Computed values

Crystal & Symmetry & Case & Method & Remark & Result \\
\hline
α-cristobalite SiO$_2$(101) at a hydroxyl coverage of 4.9 nm⁻² (one OH per silanol Si) & - & reaction Zr-O-H* + Ti(OMe)4 → Zr-O-Ti(OMe)3* + MeOH (next cycle's ligand exchange; following O-H* + ZrCl4 → O-ZrCl3* + HCl and then O-ZrCl3* + H2O → O-ZrCl2(OH)* + HCl and then O-ZrCl2(OH)* + H2O → O-ZrCl(OH)2* + HCl and then O-ZrCl(OH)2* + H2O → O-Zr(OH)3* + HCl; the grafted Zr is bonded to one O and one OH of the surface), 1.63 nm² cell & r²SCAN+rVV10 & - & position of the slab's highest filled level on the vacuum scale prior to the reaction step -7.67 eV; lowest unoccupied orbital energy of the unreacted slab on the vacuum scale -1.26 eV; change in outward electric dipole moment per cell on forming the activated complex from the unreacted surface 0.49 e Å \\
Mn diffusion along the coincidence interface of Cu(111) with N-terminated wurtzite AlN(000-1) & - & matched at 13:9 surface cells, rotated by 13.9°, AlN strained by -2.2% and -2.2% & DFT (r2SCAN) & this method missed its lab check; an idealized interface; the cell's two interfaces act on each other across the thin layer & energy of Mn in the substitutional position above its ground-state configuration there 0.00 eV; energy of substitutional Mn paired with an Cu-site vacancy, relative to the lowest-energy Mn state there 0.44 eV \\
baddeleyite-type hafnia & - & tungsten-on-hafnium substitution adjacent to the hydrogen interstitial, net spin 1 μB at charge -2 and 0 μB at charge -3 & DFT (r2SCAN) & the host also self-traps holes; such energies were too low in their lab check & E$_{em}$ for hole capture at q = -3 (vertical, if radiative) 3.57 eV \\
gaseous OCH2CF3 & - & name: 2,2,2-trifluoroethoxyl radical & G0W0@ωB97X-D3(BJ)//ωB97X-D3(BJ) & not checked against measurements & binding energy of occupied level 13, counted from the highest, with levels of like energy grouped 17.3 eV; binding energy of occupied level 14, counted from the highest, with levels of like energy grouped 18.1 eV; binding energy of occupied level 15, counted from the highest, with levels of like energy grouped 19.6 eV; binding energy of occupied level 16, counted from the highest, with levels of like energy grouped 20.7 eV; binding energy of occupied level 17, counted from the highest, with levels of like energy grouped 22.7 eV; binding energy of occupied level 18, counted from the highest, with levels of like energy grouped 25.2 eV \\
one He atom on free-standing monolayer h-BN with a divacancy & - & - & RPBE-D3(0) on r²SCAN+rVV10 geometries & r2SCAN+rVV10 missed its lab check on the few such cases measured & physisorption energy E$_{phys}$ (negative if exothermic) -0.024 eV \\
amorphous-phase Ga$_2$O$_3$ & - & Ga atom (bonded to 4 O; 3.34 Å from the defect) at an O vacancy (charge +2; the missing O was bonded to 3 Ga; nearest metals Ga at 1.9 Å, Ga at 2.4 Å, Ga at 2.7 Å, Ga at 3.0 Å and Ga at 3.2 Å) & DFT (r2SCAN) & not checked against measurements; a learned potential made the glass; without the cell's charged background, about 0.2 eV higher per unit of positive charge; with the core hole its sign may differ & initial-state ΔBE(Ga 1s) vs. the Ga mean in the defect-free film 0.54 eV; initial-state Ga 1s core-level binding energy shift relative to the same atom in the defect-free structure 0.38 eV \\
β-silicon nitride & - & boron-on-silicon substitution adjacent to silicon on the nitrogen site, charge +1, spin 1/2, on the N site with 3 Si at a mean 1.73 Å, about C1 symmetry, nucleus: Si with 3 N at 1.71 to 1.72 Å and 1 Si at 2.21 Å, 2.21 Å from the atom with the most spin & hybrid DFT (HSE06) & the isotropic part lacks core polarization & A$_{iso}$(²⁹Si) -25.5 MHz; ²⁹Si dipolar hyperfine coupling T (A∥ = a$_{iso}$ + 2T) -4.39 MHz \\
Ge(110) covered by 1 ML F (one per top Ge atom) & - & etch step F(g) → F (on its neighbour Ge), with the surface's Ge-Ge parted (the first reaction of F• near the Ge-Ge chain bond of (*Ge)(*GeF)2GeF), 1.36 nm² cell & rev-vdW-DF2//r²SCAN+rVV10 & not checked against measurements & energy of reaction, separated reactants to product -3.26 eV \\
bixbyite Y$_2$O$_3$ exposing an adsorbate-free (111) plane & - & surface Y atom (bonded to 5 O, and to O of the adsorbate; 0.8 Å below the adsorbate-free surface's top heavy atom; one of 2 alike) beside reacted EtOH (split into C2H5O (on Y) and H (on O)), coverage 0.52 per nm² & r²SCAN ΔSCF on r²SCAN+rVV10 geometries & its lab check passed, but had no case like this; its calibration, in a metal, may not carry over; other products may be lower; less sure for a transition metal in a compound & E$_B$(Y 3d5/2) (adsorbate-free surface E$_{vac}$ = 0, calibrated to one experimental line) 161.06 eV \\
Ta$_4$N$_5$ & I4/m, tetragonal & rhodium-on-nitrogen substitution, the lowest of the inequivalent sites, rich limits set by the pure elements or spontaneous vacancies, ignoring other compounds & PBEsol on r²SCAN geometries & not checked against measurements & solution energy of Rh under Ta-rich conditions, relative to bulk Rh 1.13 eV; solution energy of Rh under N-rich conditions, relative to bulk Rh 3.40 eV \\
ordered ZnSe$_{0.25}$S$_{0.75}$ & P$\bar{4}$3m, cubic & carbon-on-selenium substitution, an ordered alloy & r²SCAN with HSE06 band edges & a charge may not be stable; the host's gap may be too narrow & (3+/2+) defect level above the top of the valence band 0.29 eV; (3+/2+) defect level below the bottom of the conduction band 2.74 eV \\
MFM capacitor at V = 0 (film: Pca21 HfO$_2$ (001), both electrodes: Ta (110)) & - & 8 cation planes thick, bcc Ta strained to fit the film, abrupt single-domain model, polarization counted from cubic fluorite & RPBE on r²SCAN+rVV10 geometries & the same calculation in r2SCAN+rVV10 missed its lab check; includes any change in the interface's bonding & change in the interfacial barrier E$_C$ − E$_F$ on ferroelectric switching (P away from minus toward the electrode) -0.68 eV \\